Calculated properties

| crystal | space group | system | method | remark | result |
|---|---|---|---|---|---|
| wurtzite GaN | No. 186 | V_Ga–Cd_Ga pair, net spin 3 μB at charge -1 and 2 μB at charge -2 | HISS | the spin is unsure; the pair isn't bound at some charges; such values missed their lab check | full width at half maximum of the emission band at 0 K for electron capture at charge -1 0.44 eV; photoluminescence linewidth at 0 K for recombination of a valence-band hole with the defect in charge state -2 0.42 eV |
| beta-Si3N4 | - | Ti_Si–Mg_Si pair, net spin 1 μB at charge -1 and 0 μB at charge -2 | DD-r2SCAN + one-dimensional multiphonon theory with HSE06 coupling | from an extrapolated curve; such values missed their lab check badly, and real capture can be far faster | hole capture cross section by direct multiphonon emission at 300 K for the defect in charge state -2 3.1e-15 cm² |
| bare (111)-oriented gold surface | - | ordered monolayer of the alcohol C8H18O (R-OH → RO* + ½ H2, R = octyl), 4.58 molecules per nm², 1 per cell | rev-vdW-DF2 | this kind of calculation missed its lab check; without the herringbone reconstruction | monolayer thickness d between the uppermost atoms of the uncoated substrate and of the molecules, neglecting H 9.5 Å |
| hydroxylated monoclinic HfO2(-111), with 2.3 terminal OH, 2.3 bridging OH and 2.3 H2O per nm² | - | C atom (in C6H19HfN3; bonded to 3 H and N; C-N 1.46 Å; one of 4 alike) of reacted Hf(NMe2)4 (split into C6H19HfN3 (with H from the slab, on Hf and O) and C2H7N (with H from the slab, with no bond to the surface)), coverage 0.76 per nm² | r2SCAN ΔSCF on r2SCAN+rVV10 geometries | its lab check passed, but had no case like this; other products may be lower | C 1s core ionization energy (relative to the vacuum level of the surface with no adsorbate, calibrated using one experimental peak) 289.91 eV |
| amorphous In-Zn oxide (In:Zn = 1:2) | - | Zn atom (bonded to 5 O at 1.95 to 2.46 Å), defect-free, quenched sample 3 | r2SCAN meta-GGA | such values missed their lab check; a learned potential made the glass | ⁶⁷Zn C_Q 29.1 MHz; quadrupolar asymmetry parameter ηQ 0.07 |
| C | Fd-3m | N on C's site next to Si on C's site, charge 0, spin 1/2, about Cs symmetry, nucleus: C with 4 C at 1.53 to 1.55 Å, 2.34 Å from the atom with the most spin, mean of 2 alike | HSE06 hybrid DFT | - | ¹³C hyperfine tensor eigenvalue with the smallest absolute value 35.3 MHz; principal ¹³C hyperfine coupling constant of intermediate magnitude 35.6 MHz; largest-magnitude principal value of the ¹³C hyperfine tensor 45.5 MHz; core-polarization contribution to the ¹³C isotropic hyperfine coupling constant -2.45 MHz |
| P21/c HfO2 with 6.25% of the cations replaced by Er, charge-balanced by O vacancies at 1.56% site concentration | - | clamped to the polar phase's (001) plane at +2% biaxial strain, in its own lowest orientation, one quasi-random Hf30Er2O63 cell | DFT-LDA | not checked against measurements | energy above the polar Pca2_1 film -72.6 meV per formula unit |
| W diffusion along the coincidence interface of Ir(111) with Si-terminated 3C-SiC(111) | - | matched at 4:3 surface cells, rotated by 30°, SiC strained by 1.9% and 1.9% | GGA-PBEsol | the same calculation in r2SCAN missed its lab check; an idealized interface | [-101] diffusion activation energy, migration plus any defect formation 4.72 eV; [1-21] diffusion activation energy, migration plus any defect formation 4.72 eV; activation energy in the easiest direction minus the bulk value -0.44 eV; Qgb,min − Q_bulk + E_seg -0.51 eV |
| diamond-cubic Ge | - | Ag_Ge center, at the measured lattice, charge -2, spin 1/2, about Cs symmetry, nucleus: Ge with 4 Ge at 2.43 to 2.46 Å, 6.17 Å from the atom with the most spin | PBEsol on HSE06 geometries | probably depends on the cell's size; sensitive to the k-mesh | spin density integrated over the atom's Voronoi cell 0.013 electrons |
| OH-terminated α-cristobalite SiO2(101) with 4.9 single Si-OH groups per nm² | - | band of the O-H stretch of weakly hydrogen-bonded OH bonded to B (one mode per cell) at the reacting site before the step B-O-H* + HfCl4 → B-O-HfCl3* + HCl (earlier: BCl3 binds at O-H and loses Cl as HCl, then H2O replaces the grafted group's Cl with OH, releasing HCl (twice)), 1.6 nm² cell | GGA-PBEsol | such values missed their lab check in r2SCAN+rVV10 | harmonic frequency 3593 cm⁻¹ |
| reaction CH2CH* + O* → CH2C* + OH* on the Rh(100) surface | - | - | RPBE//rev-vdW-DF2 | - | barrier height from the separately adsorbed reactants 0.88 eV |
| N1 V1 | No. 187 | interstitial chlorine diffusion, at rest Cl takes a site of N and pushes that atom out | RPBE on rescaled r2SCAN geometries | not checked against measurements; the lowest interstitial has a host atom off its site, which may take a high barrier to reach; in the undisturbed crystal it would dissolve less, bind to vacancies much more strongly and perhaps move faster; the small cell strains the interstitial, raising its energy; the small cell strains the saddle, raising its energy; a lower path may have been missed | diffusion barrier along [001] without ZPE correction 4.61 eV; diffusion barrier along [001] with r2SCAN zero-point correction 4.60 eV |
| Zn4SeS3 | P-43m | N on Se's site, an ordered alloy | HSE06 hybrid DFT | a lower state may be missing; a further charge may be stable; not checked against measurements | lowest thermodynamically stable charge state -1 e |
| a single Y adatom on monolayer 1T-SnS2 | - | - | transition-state theory on rev-vdW-DF2 | the same calculation in r2SCAN+rVV10 missed its lab check on barriers; the prefactor is assumed, and may be tenfold off | site-to-site jump frequency per path along the easiest direction at 25 °C 2.2e-06 s⁻¹; site-to-site jump frequency per path along the easiest direction at 100 °C 0.014 s⁻¹; site-to-site jump frequency per path along the easiest direction at 250 °C 340 s⁻¹; site-to-site jump frequency per path along the easiest direction at 400 °C 95000 s⁻¹ |
| H_i in a-InGaSnZnO (In:Ga:Sn:Zn = 2:1:1:2) | - | 145-atom sample no. 5 | r2SCAN + transition-state theory | a learned potential made the glass; the activation energy is too high, to judge by measurements on In-Ga-Zn oxides | activation energy of diffusion for the defect in the +1 charge state, 100–400 °C 1.11 eV; log₁₀(D₀ / cm² s⁻¹) for charge state +1, 100–400 °C -1.7 |
| Hf0.5Zr0.5O2 (polar orthorhombic Pca2₁) doped with Sr on 3.12% of the cation sublattice and charge-balanced by vacancies on 1.56% of O sites | - | (111) film at +1% biaxial strain, one quasi-random Zr16Hf15SrO63 cell, uniform polarization reversal with the polar and spacer layers swapping roles | HSE06 on r2SCAN+rVV10 geometries | not checked against measurements | energy barrier to polarisation reversal, ΔEb 51.9 meV per formula unit |